Simulation summary

Within r2SCAN-D4//ωB97X-D3(BJ), the gas-phase dissociation WO2(NMe2) → WO(NMe2) + O (remark: not checked against measurements) is found to have a bond dissociation energy at 0 K of 7.71 eV.
the reaction BH2(OH2)(g) → BH(OH2)(g) + H(g) was studied in CCSD(T)//ωB97X-D3(BJ) (remark: not checked against measurements; a structure keeps a stray imaginary mode; the neutral has a lower form), where its bond dissociation energy at 0 K equals 3.72 eV.
Within PBE0-D3(BJ)//ωB97X-D3(BJ), the gas-phase dissociation SOBr2 → SOBr + Br (remark: not checked against measurements) is found to have a bond dissociation energy at 0 K of 1.65 eV.
gas-phase W(CO)5 fragmentation yielding W(CO)4 and CO was studied in B2GP-PLYP-D3(BJ)//ωB97X-D3(BJ) (remark: not checked against measurements), where its bond dissociation energy at 0 K equals 1.99 eV.
the gas-phase dissociation ZnEtBr → ZnBr + C2H5 was studied in ωB97M-V//ωB97X-D3(BJ) (remark: not checked against measurements), where its bond dissociation energy at 0 K equals 2.89 eV.
the gas-phase dissociation TeCl(OiPr) → Te(OiPr) + Cl was studied in PBE0-D3(BJ)//ωB97X-D3(BJ) (remark: not checked against measurements), where its bond dissociation energy at 0 K equals 2.76 eV.
the gas-phase dissociation TiMe → Ti + CH3 was studied in B2GP-PLYP-D3(BJ)//ωB97X-D3(BJ) (remark: not checked against measurements; a ground state's spin is unsure), where its bond dissociation energy at 0 K equals 1.99 eV.
Within PBE0-D3(BJ)//ωB97X-D3(BJ), the gas-phase dissociation WO2Me → W(O)Me + O (remark: not checked against measurements) is found to have a bond dissociation energy at 0 K of 7.27 eV.
Within PBE0-D3(BJ)//ωB97X-D3(BJ), the gas-phase dissociation SiH3(OMe) → SiH3 + OCH3 (remark: not checked against measurements) is found to have a bond dissociation energy at 0 K of 4.40 eV.
the gas-phase dissociation GaMe2(OAc) → GaMe(OAc) + CH3 was studied in B2GP-PLYP-D3(BJ)//ωB97X-D3(BJ) (remark: not checked against measurements), where its bond dissociation energy at 0 K equals 3.30 eV.
Within ωB97M-V//ωB97X-D3(BJ), the gas-phase dissociation SeMe(NCO) → Se(NCO) + CH3 (remark: not checked against measurements) is found to have a bond dissociation energy at 0 K of 2.57 eV.
Within PBE0-D3(BJ)//ωB97X-D3(BJ), the reaction ReO(NH2)(g) → Re(NH2)(g) + O(g) (remark: not checked against measurements) is found to have a bond dissociation energy at 0 K of 6.73 eV.